formula	space group	case	theory	remark	result
Hf2Zn	I4/mmm, tetragonal	(001) surface	r2SCAN	on the Hf side of (001), with the saddle 0.25 eV below the gas	energy barrier for dissociating gaseous H2 on the surface (r²SCAN) 0 eV
Li3IrO4	Cmmm, orthorhombic	-	a learned potential, on slabs that it relaxed and DFT didn't	-	average surface energy of the equilibrium crystal shape from slabs relaxed with a machine-learned potential rather than DFT 1.148 J m⁻²; surface area share of the dominant form in the equilibrium morphology (slabs relaxed by ML potential, not DFT) 34 %; flatness of the Wulff construction from slabs optimized with a machine-learned interatomic potential and not with DFT 1.27; equilibrium morphology elongation (slabs optimised with an ML potential, not with DFT) 1.11; Wulff particle sphericity Ψ (surface slabs relaxed by a machine-learning force field, not DFT) 0.91
Mg3Ni2Ga9	Immm, orthorhombic	-	r2SCAN+rVV10	-	V/N 15.9 Å^3/atom
Ni4Al	I4/m, tetragonal	-	r2SCAN	-	largest site-resolved magnetic moment 0.43 Bohr magnetons; net magnetization 0.33 T; spin polarization ratio at the Fermi energy (absolute value) 53 %; magnetic energy difference ΔE = E_other − E_FM (lowest-energy other order) 11 meV per magnetic atom
zircon-type YCrO4	-	-	r2SCAN+U	-	largest site-resolved magnetic moment 0.80 Bohr magnetons; net magnetization 0.15 T; magnetic energy difference ΔE = E_other − E_FM (lowest-energy other order) 5 meV per magnetic atom
RbCO2F	P2_1/m, monoclinic	-	r2SCAN	-	ΔH_f -1.95 eV/atom
W2Al3Ge	C2, monoclinic	-	r2SCAN	-	shear elastic modulus 76 GPa; Young's modulus of elasticity 200 GPa
CaInO2Cl	C2/m, monoclinic	-	r2SCAN	-	r2SCAN-calculated ε_inf 3.33
SrPd5Se	P4/mmm, tetragonal	-	r2SCAN	-	net spin moment 0.00 μB/atom
TlSmS2	R-3m	-	r2SCAN	no self-trapped carrier was found	self-trapped hole (STH) binding energy 0.00 eV
TiIrGe	Pnma, orthorhombic	-	r2SCAN	-	ΔH_f -0.78 eV/atom
pyrite-type MgSe2	-	(100) surface, sites: 1	the study of adsorption in the RPA (on RPBE's orbitals and r2SCAN's structures)	-	ΔE_ads of CO at the RPA level -0.33 eV
LaPdO3	Pnma, orthorhombic	(100) surface	r2SCAN	-	surface energy per unit area 0.87 J m⁻²
WC-type CrC	-	-	r2SCAN	-	calculated E_gap 0.00 eV
MgAl2O4 spinel	-	(100) surface	HSE06, as a correction to r2SCAN	-	HSE06 electron affinity 0.18 eV; ionization potential from the HSE06 hybrid functional 7.39 eV
LuYO3	Pnma, orthorhombic	-	HSE06	-	calculated direct band gap 6.17 eV